Task: estimate the PET-OMAD-S (machine-learned potential) result for InGaSbAs (Pmm2).
Answer: average volume per atom 28.4 Å³/atom

Task: estimate the HSE06 hybrid DFT result for Co2PtPd (P4/mmm) (-1% uniaxial strain along [001]).
Answer: density of electronic states g(E) within roughly 0.2 eV on either side of the Fermi level 0.450 states/eV per atom, spin polarization near the Fermi level -53.50 % and maximum atom-resolved spin moment 2.384 Bohr magnetons